DFT results

When tetragonal ZnCdO<sub>2</sub> (space group P-4m2, no. 115) is calculated with PBE, the theoretical energy gap is 0.00 eV.

When monoclinic ZrSnSe<sub>2</sub>S<sub>2</sub> (space group P2/m, no. 10) ((4,4) superlattice) is calculated with PBE+D3(BJ), the theoretical energy gap is 0.00 eV.

When rhombohedral B<sub>2</sub>AsSb (space group R3m, no. 160) is calculated with mBJ, the theoretical energy gap is 1.13 eV.

We ran HSE06 on trigonal Hg<sub>2</sub>SeTe (space group P3m1, no. 156) and found that its theoretical energy gap is 0.00 eV.

We ran RPBE on MoSTe (space group P63mc) and found that its theoretical energy gap is 0.36 eV.

We ran MS2 on a sheet of GaS (two layers, parallel, S over Ga) and found that its theoretical energy gap is 2.29 eV.

We ran r2SCAN+rVV10 on a 2D form of MoSe<sub>2</sub> (parallel-stacked bilayer, Se on top of Se) and found that its theoretical energy gap is 1.51 eV.

We ran HSE06@PBE on monoclinic CsLaHfZrO<sub>6</sub> (space group Cm, no. 8) ((1,1) superlattice) and found that its theoretical energy gap is 5.13 eV.

When orthorhombic InAl<sub>2</sub>N<sub>2</sub>Sb (space group Imm2, no. 44) is calculated with revTPSS, the theoretical energy gap is 0.00 eV.

When a 2D form of InGaTe<sub>2</sub> (bilayer, 180° twist, Te on top of In) is calculated with HSEsol, the theoretical energy gap is 1.47 eV.

Experiment gives BaTiO3 (Pm-3m) a band gap of 3.41 eV (thermal gap from high-temperature equilibrium conductivity (above 600 C), conductivity minimum vs PO2). When cubic BaTiO3 (space group Pm-3m) is calculated with HSE06, the theoretical energy gap is 3.18 eV.

As measured, Si0.5Ge0.5 (alloy, amorphous) has an optical gap of 1.43 eV (film, hydrogenated a-Si,Ge:H, about 50 at.% Ge, magnetron sputtered, Tauc plot). When zinc-blende SiGe (space group F-43m, no. 216) ((1,1) superlattice) is calculated with GFN1-xTB (tight binding), the theoretical energy gap is 0.34 eV.